Calculations on BeVCrO4 (P2_1/c, monoclinic) with r2SCAN yield a net magnetization of 0.00 Bohr magnetons per atom.
Calculations on PtCrO2 (C2/m, monoclinic) (+1.5% uniaxial strain along [001]) with PBE yield a net magnetization of 0.00 Bohr magnetons per atom.
With PBE, we obtain for MnGa4 (Im-3m) (-3% uniaxial strain along [110], other dimensions held) a net magnetization of 0.00 Bohr magnetons per atom.
Calculations on TiV4Zn3 (Ibam, orthorhombic) with PBE yield a net magnetization of 0.00 Bohr magnetons per atom.
With PBE, we obtain for La2FeAlO6 (P4/mmm, tetragonal) (remark: doubtful) a net magnetization of 0.25 Bohr magnetons per atom.
With r2SCAN, we obtain for Rb2K2Cr2O5 (P2_1/c, monoclinic) a net magnetization of 0.55 Bohr magnetons per atom.
With LDA, we obtain for MnCoPdNi (Pmm2, orthorhombic) a net magnetization of 1.52 Bohr magnetons per atom.
With LAK, we obtain for CuVSSe (Pmm2, orthorhombic) (+1% biaxial strain in the (001) plane) a net magnetization of 0.50 Bohr magnetons per atom.
Calculations on LaMn5Al7 (C2, monoclinic) with PBE yield a net magnetization of 0.00 Bohr magnetons per atom.
With PBE+U, we obtain for Ni2Ge2O7 (C2/m, monoclinic) a net magnetization of 0.18 Bohr magnetons per atom.
With WC, we obtain for Mn4HgPb (P-6m2, hexagonal) (+2.4% biaxial strain in the (10-10) plane, other dimensions held) a net magnetization of 0.03 Bohr magnetons per atom.
Calculations on Ba3Fe2Ge4O14 (C2, monoclinic) with PBE+U yield a net magnetization of 0.00 Bohr magnetons per atom.
Calculations on La2NiO4 (Fmmm, orthorhombic) (-1.2% biaxial strain in the (110) plane) with PBEsol yield a net magnetization of 0.00 Bohr magnetons per atom.
Calculations on CoPt (Pm-3m, cubic) with vdW-DF-C09 yield a net magnetization of 1.12 Bohr magnetons per atom. In experiments on CoPt (tetragonal, P4/mmm), the saturation moment per atom is 1.18 μB.
Calculations on YMoSe3 (P3m1, trigonal) with r2SCAN yield a net magnetization of 0.42 Bohr magnetons per atom.
Calculations on lutetium cobaltite perovskite (Pnma, orthorhombic) with PBE+U yield a net magnetization of 0.00 Bohr magnetons per atom.